First-principles data

1. monoclinic hafnia [P2$_1$/c], titanium replacing hafnium complexed with an oxygen vacancy defect, O site with 3 Hf ligands, mean bond length 2.08 Å, net spin moment 1 μB when the charge is +1 and 2 μB when it is 0: HISS (remark: such values missed their lab check) vertical optical emission energy, conduction band to defect, charge +1 before capture 0.62 eV, vertical absorption energy for exciting an electron from the defect at charge 0 to the conduction band 3.02 eV
2. InGaZnO4 [P2/m], Al on Zn's site next to a vacancy of Zn, with its cations ordered, net spin 1 μB at charge +2 and 0 μB at charge +1: DFT-r2SCAN (remark: one charge is never the lowest (negative U); such energies were too low in their lab check) vertical optical emission energy, conduction band to defect, charge +2 before capture 0.40 eV, vertical photoionisation energy for hole release from charge state +2 1.39 eV
3. wurtzite AlN [P63mc], Ge on Al's site next to a vacancy of N, net spin 1 μB at charge -1 and 0 μB at charge -2, in a metastable form at charge -1: HISS (remark: one charge is never the lowest (negative U); such values missed their lab check) vertical optical emission energy, conduction band to defect, charge -1 before capture 0.87 eV, vertical absorption energy for exciting an electron from the defect at charge -2 to the conduction band 3.02 eV, vertical emission energy for radiative hole capture at charge state -2 3.59 eV, vertical photoionisation energy for hole release from charge state -1 5.74 eV
4. zinc-blende gallium(III) arsenide [F$\bar{4}$3m], gold replacing gallium, total magnetic moment 1 μB for q = -1 and 0 μB for q = -2: DFT-HSE06 (remark: such energies were too low in their lab check) vertical optical emission energy, conduction band to defect, charge -1 before capture 0.49 eV, vertical absorption energy for exciting an electron from the defect at charge -2 to the conduction band 0.73 eV, vertical emission energy for radiative hole capture at charge state -2 0.62 eV, vertical photoionisation energy for hole release from charge state -1 0.86 eV
5. beta-gallium(III) oxide, cadmium replacing gallium, Ga site with 6 O ligands, mean bond length 2.00 Å, net spin moment 1 μB when the charge is 0 and 0 μB when it is -1: DFT-HSE06 (remark: the host also self-traps holes; such energies were too low in their lab check) vertical emission energy for radiative hole capture at charge state -1 0.26 eV, vertical photoionisation energy for hole release from charge state 0 1.72 eV
6. α-quartz SiO2 [P3221], Hf on Si's site next to interstitial F, net spin 1 μB at charge 0 and 0 μB at charge -1, in a metastable form at charge 0: HISS (remark: such values missed their lab check) vertical optical emission energy, conduction band to defect, charge 0 before capture 4.38 eV, vertical absorption energy for exciting an electron from the defect at charge -1 to the conduction band 8.40 eV, vertical emission energy for radiative hole capture at charge state -1 0.57 eV, vertical photoionisation energy for hole release from charge state 0 4.59 eV
7. wurtzite GaN [P63mc], vacancy of Ga next to interstitial F, net spin 1 μB at charge -1 and 0 μB at charge -2: DFT-HSE06 (remark: such energies were too low in their lab check) vertical optical emission energy, conduction band to defect, charge -1 before capture 0.58 eV, vertical absorption energy for exciting an electron from the defect at charge -2 to the conduction band 1.83 eV, vertical emission energy for radiative hole capture at charge state -2 1.39 eV, vertical photoionisation energy for hole release from charge state -1 2.63 eV
8. periclase (magnesia), magnesium vacancy defect, total magnetic moment 1 μB for q = -1 and 0 μB for q = -2: DD-r²SCAN (remark: such values missed their lab check) vertical optical emission energy, conduction band to defect, charge -1 before capture 4.79 eV, vertical absorption energy for exciting an electron from the defect at charge -2 to the conduction band 7.86 eV, vertical emission energy for radiative hole capture at charge state -2 0.76 eV, vertical photoionisation energy for hole release from charge state -1 3.83 eV
9. α-germanium, phosphorus–vacancy pair (E center), total magnetic moment 1 μB for q = 0 and 0 μB for q = -1: HISS (remark: the spin is unsure; a lower electronic state was found; such values missed their lab check) vertical optical emission energy, conduction band to defect, charge 0 before capture 0.42 eV, vertical absorption energy for exciting an electron from the defect at charge -1 to the conduction band 0.87 eV, vertical emission energy for radiative hole capture at charge state -1 0.20 eV, vertical photoionisation energy for hole release from charge state 0 0.64 eV